crystal; case; method; remark; result
formation of CoH(CH3)Cl2 from CoCl2 and CH4 by gas-phase oxidative addition; -; CCSD(T)//ωB97X-D3(BJ); "the same calculation in ωB97M-V missed its lab check on activation energies; the saddle lies below the product; a large T1 diagnostic; its basis overbinds saddles with such heavy atoms, so the barrier is probably too low"; H(TS) − H(separated reactants) at 298 K on the doublet (S = 1/2) surface 167.9 kJ mol⁻¹
vapor-phase conversion of HfCl4 to Hf((CH3)3CNH)Cl3 by protonolysis with (CH3)3CNH2 (byproduct HCl); -; PBE0-D3(BJ)//ωB97X-D3(BJ); "the same calculation in ωB97M-V missed its lab check on activation energies; the saddle lies below the separated products"; ΔH‡(298 K) relative to separated reactants on the singlet surface 48.9 kJ mol⁻¹
gas-phase reaction Ni(dmap)2 + CH3 → Ni(CH3N(CH3)CHCH(CH3)O)(dmap) + CH4; dmap: 1-dimethylamino-2-propoxide; PW6B95-D3(BJ)//ωB97X-D3(BJ); the same calculation in ωB97M-V missed its lab check on activation energies; H(TS) − H(separated reactants) at 298 K on the doublet (S = 1/2) surface 33.8 kJ mol⁻¹
gas-phase reaction RuF5 + HBr → RuBrF4 + HF; -; ωB97M-V//ωB97X-D3(BJ); this method missed its lab check on activation energies; ΔH‡ for the quartet channel at T = 298 K referenced to the isolated reactants -55.9 kJ mol⁻¹
formation of MoH(CH3)Br4 from MoBr4 and CH4 by gas-phase oxidative addition; -; r2SCAN-D4//ωB97X-D3(BJ); the same calculation in ωB97M-V missed its lab check on activation energies; ΔH‡(298 K) relative to separated reactants on the singlet surface 192.3 kJ mol⁻¹
gas-phase reaction SnCl2F2 + HF → SnClF3 + HCl; -; PBE0-D3(BJ)//ωB97X-D3(BJ); the same calculation in ωB97M-V missed its lab check on activation energies; ΔH‡(298 K) relative to separated reactants on the singlet surface 46.1 kJ mol⁻¹
gas-phase formation of NbBr4I and SiH2BrI from NbBr5 and SiH2I2 via ligand exchange; -; r2SCAN-D4//ωB97X-D3(BJ); not checked against measurements; ΔH‡(298 K) relative to separated reactants on the singlet surface 70.8 kJ mol⁻¹
gas-phase reaction MoO2(acac)2 + SiH(NH2)3 → MoH(O)2(acac) + Si(NH2)3(OC(CH3)(CHC(O)(CH3))); "second reactant: a molecular model of a hydride on nitride; surface modeled: silicon nitride; acac: acetylacetonate"; r2SCAN-D4//ωB97X-D3(BJ) (ωB97X-V for some structures); "not checked against measurements; part of the path wasn't followed, so the barrier may be higher"; ΔH‡(298 K) relative to separated reactants on the singlet surface 110.9 kJ mol⁻¹
gas-phase protolysis MoO2(acac)2 + H2O2 → MoO2(acac)(OOH) + Hacac; Hacac: acetylacetone (enol), acac: acetylacetonate; PBE0-D3(BJ)//ωB97X-D3(BJ); "the same calculation in ωB97M-V missed its lab check on activation energies; the saddle lies below the separated products"; ΔH‡(298 K) relative to separated reactants on the singlet surface -6.6 kJ mol⁻¹
gas-phase reaction Cu(Me-amd) + CH3 → Cu(CH3NC(CH3)NCH2) + CH4; Me-amd: N,N'-dimethylacetamidinate; PBE0-D3(BJ)//ωB97X-D3(BJ); the same calculation in ωB97M-V missed its lab check on activation energies; H(TS) − H(separated reactants) at 298 K on the doublet (S = 1/2) surface -51.1 kJ mol⁻¹
gas-phase protolysis Ti(CH3CH(CH3)O)4 + CH3OH → Ti(CH3CH(CH3)O)3(CH3O) + CH3CH(CH3)OH; -; PBE0-D3(BJ)//ωB97X-D3(BJ); "the same calculation in ωB97M-V missed its lab check on activation energies; the saddle lies below the separated products"; ΔH‡(298 K) relative to separated reactants on the singlet surface 0.4 kJ mol⁻¹
gas-phase ligand-exchange reaction of CrO2Cl2 with SiH3N(CH3)2 to form CrO2(N(CH3)2)Cl and SiH3Cl; -; PBE0-D3(BJ)//ωB97X-D3(BJ); not checked against measurements; ΔH‡(298 K) relative to separated reactants on the singlet surface 23.3 kJ mol⁻¹
gas-phase abstraction Sc(MeCp)3 + OH → Sc(cyclo[C(CH2)CHCHCHCH])(MeCp)2 + H2O; -; PBE0-D3(BJ)//ωB97X-D3(BJ); "the same calculation in ωB97M-V missed its lab check on activation energies; the saddle lies below the separated products"; H(TS) − H(separated reactants) at 298 K on the doublet (S = 1/2) surface -183.8 kJ mol⁻¹
the gas-phase protolysis SiF(CH3)2(N(CH3)2) + HF → SiF2(CH3)(N(CH3)2) + CH4; -; ωB97M-V//ωB97X-D3(BJ); this method missed its lab check on activation energies; ΔH‡(298 K) relative to separated reactants on the singlet surface 115.3 kJ mol⁻¹
gas-phase reaction MoH2Cp2 + cyclo[NHSiH2NHSiH2] → MoH(cyclo[NSiH2NHSiH2])Cp2 + H2; "second reactant: a molecular model of a silazane ring of two Si; surface modeled: silicon nitride"; PW6B95-D3(BJ)//ωB97X-D3(BJ); "not checked against measurements; a structure keeps a stray imaginary mode"; ΔH‡(298 K) relative to separated reactants on the singlet surface 230.3 kJ mol⁻¹
gas-phase reaction GaHF2 + H2 → GaH2F + HF; -; PW6B95-D3(BJ)//ωB97X-D3(BJ); the same calculation in ωB97M-V missed its lab check on activation energies; ΔH‡(298 K) relative to separated reactants on the singlet surface 103.9 kJ mol⁻¹
gas-phase formation of SiH2ICH2CH3 and Al(C2H5)2I from SiH2I2 and Al(C2H5)3 via ligand exchange; -; PBE0-D3(BJ)//ωB97X-D3(BJ); not checked against measurements; ΔH‡(298 K) relative to separated reactants on the singlet surface 35.2 kJ mol⁻¹
gas-phase formation of SnH4 and BH2Cl from SnH3Cl and BH3 via ligand exchange; -; r2SCAN-D4//ωB97X-D3(BJ); not checked against measurements; ΔH‡(298 K) relative to separated reactants on the singlet surface -9.1 kJ mol⁻¹
gas-phase reaction MoO2Cl2 + PH3 → MoO2(PH2)Cl + HCl; -; r2SCAN-D4//ωB97X-D3(BJ); the same calculation in ωB97M-V missed its lab check on activation energies; ΔH‡(298 K) relative to separated reactants on the singlet surface 107.6 kJ mol⁻¹
gas-phase reaction B(CH3)2(OCH3) + CH3OH → B(CH3)(OCH3)2 + CH4; -; r2SCAN-D4//ωB97X-D3(BJ); the same calculation in ωB97M-V missed its lab check on activation energies; ΔH‡(298 K) relative to separated reactants on the singlet surface 99.3 kJ mol⁻¹
gas-phase ligand exchange Pt(acac)2 + AlI3 → Pt(acac)I + Al(acac)I2; acac: acetylacetonate; r2SCAN-D4//ωB97X-D3(BJ); "not checked against measurements; a far lower saddle may exist"; ΔH‡(298 K) relative to separated reactants on the singlet surface 7.1 kJ mol⁻¹
the gas-phase protolysis GeCl2(OH)2 + H2O → GeCl(OH)3 + HCl; -; PBE0-D3(BJ)//ωB97X-D3(BJ); "the same calculation in ωB97M-V missed its lab check on activation energies; part of the path wasn't followed, so the barrier may be higher"; ΔH‡(298 K) relative to separated reactants on the singlet surface 43.3 kJ mol⁻¹
gas-phase reaction BI(CH3)2 + HI → BI2CH3 + CH4; -; CCSD(T)//ωB97X-D3(BJ); "the same calculation in ωB97M-V missed its lab check on activation energies; its basis overbinds saddles with such heavy atoms, so the barrier is probably too low"; ΔH‡(298 K) relative to separated reactants on the singlet surface 89.3 kJ mol⁻¹
the gas-phase abstraction Nb(CH3)3Cl2 + H → Nb(CH2)(CH3)2Cl2 + H2; -; r2SCAN-D4//ωB97X-D3(BJ); the same calculation in ωB97M-V missed its lab check on activation energies; H(TS) − H(separated reactants) at 298 K on the doublet (S = 1/2) surface -6.9 kJ mol⁻¹
gas-phase WOF4 + CH3CH(CH3)OH ⟶ WO(CH3CH(CH3)O)F3 + HF; -; CCSD(T)//ωB97X-D3(BJ); "the same calculation in ωB97M-V missed its lab check on activation energies; the saddle lies below the separated products; its basis overbinds saddles with such heavy atoms, so the barrier is probably too low"; ΔH‡(298 K) relative to separated reactants on the singlet surface -15.6 kJ mol⁻¹
gas-phase ligand exchange MoH2Cp2 + Al(N(CH3)2)3 → MoH(N(CH3)2)Cp2 + AlH(N(CH3)2)2; -; PW6B95-D3(BJ)//ωB97X-D3(BJ); "not checked against measurements; the saddle lies below the separated products"; ΔH‡(298 K) relative to separated reactants on the singlet surface 82.5 kJ mol⁻¹
silylation channel of the gas-phase VCl4 + SiH2Cl2 reaction leading to V(SiHCl2)Cl3 + HCl; -; PBE0-D3(BJ)//ωB97X-D3(BJ); "not checked against measurements; spin-contaminated"; H(TS) − H(separated reactants) at 298 K on the doublet (S = 1/2) surface 139.9 kJ mol⁻¹
gas-phase reaction Sn(CH3)(OH)3 + H2O → Sn(OH)4 + CH4; -; CCSD(T)//ωB97X-D3(BJ); "the same calculation in ωB97M-V missed its lab check on activation energies; its basis overbinds saddles with such heavy atoms, so the barrier is probably too low"; ΔH‡(298 K) relative to separated reactants on the singlet surface 129.2 kJ mol⁻¹
gas-phase reaction SiH3N(CH3)2 + CH3C(O)OH → SiH3OC(CH3)(O) + HN(CH3)2; -; PW6B95-D3(BJ)//ωB97X-D3(BJ); the same calculation in ωB97M-V missed its lab check on activation energies; ΔH‡(298 K) relative to separated reactants on the singlet surface -20.2 kJ mol⁻¹
the gas-phase oxidative addition Ir(hfac)(CO)2 + HCl → IrH(hfac)Cl(CO)2; hfac: hexafluoroacetylacetonate; r2SCAN-D4//ωB97X-D3(BJ); the same calculation in ωB97M-V missed its lab check on activation energies; ΔH‡(298 K) relative to separated reactants on the singlet surface 56.8 kJ mol⁻¹
gas-phase reaction VOCl3 + N2H4 → VO(NH2NH)Cl2 + HCl; -; ωB97M-V//ωB97X-D3(BJ); this method missed its lab check on activation energies; ΔH‡(298 K) relative to separated reactants on the singlet surface -17.9 kJ mol⁻¹
gas-phase reaction SnH(CH3)3 + H2 → SnH2(CH3)2 + CH4; -; r2SCAN-D4//ωB97X-D3(BJ); the same calculation in ωB97M-V missed its lab check on activation energies; ΔH‡(298 K) relative to separated reactants on the singlet surface 251.0 kJ mol⁻¹